{"formula": "Al₅Pt₃La₂", "sg": "Ibam, orthorhombic", "xc": "r²SCAN", "ωp [eV]": 2.37, "RMS Fermi velocity [×10⁵ m/s]": 2.75, "figure of merit ρ0λ [×10⁻¹⁶ Ω m²]": 27.6, "min. plasma freq. [eV]": 1.93, "maximum plasma frequency [eV]": 2.77, "ρ0λ along the best axis [×10⁻¹⁶ Ω m²]": 21.4}
{"formula": "Ag₃Y₂Ca", "sg": "P4/mmm, tetragonal", "xc": "r²SCAN", "ωp [eV]": 4.77, "RMS Fermi velocity [×10⁵ m/s]": 5.97, "figure of merit ρ0λ [×10⁻¹⁶ Ω m²]": 13.8, "min. plasma freq. [eV]": 4.21, "maximum plasma frequency [eV]": 5.04, "ρ0λ along the best axis [×10⁻¹⁶ Ω m²]": 12.5}